Simulation summary

Within HSE06 (partly with r²SCAN force constants) + T-matrix, a germanium-for-indium substitution (GeIn) in zinc-blende indium phosphide (charge +1) (remark: not checked against measurements; the defect's scattering is probably a little low; a weak resonance can come from the cell's size) is found to have a resonant phonon-scattering frequency of 3.0 THz.
Within rev-vdW-DF2, adsorbed atomic P on Al-terminated Al3Ti(110) is found to have a net Bader charge on the adsorbate of -1.64 e, a work function change on adsorption (one adsorbate per 1.4 nm²) of 0.15 eV and a highest harmonic wavenumber of the adsorbate of 301 cm-1.
the aqueous cleavage of the Si-O bond of SiF3-OAs(OH)2 (a cluster model of arsenic-doped oxide) by acid hydrolysis with H3O⁺ (3 further explicit waters, etchant at 1 mol/L, associative path) was studied in ωB97M-V/SMD//B3LYP-D4 (remark: this method missed its lab check; the change with temperature is unreliable; probably too high, as the hydronium must stay beside the bond), where its Gibbs energy barrier at 80 °C (largest rise from the reactants or any minimum reached first) equals 72.2 kJ/mol, its log10 of the Eyring rate per bond in s⁻¹ (80 °C, 1 mol/L of etchant) equals 2.2, its Gibbs energy barrier at 160 °C (largest rise from the reactants or any minimum reached first) equals 91.3 kJ/mol and its log10 of the Eyring rate per bond in s⁻¹ (160 °C, 1 mol/L of etchant) equals 1.9.
Within PBE0-D3(BJ)//ωB97X-D3(BJ), dissociative electron attachment to gas-phase ZnHF yielding ZnF⁻ + H (remark: not checked against measurements) is found to have a thermochemical threshold energy at 0 K of 1.44 eV.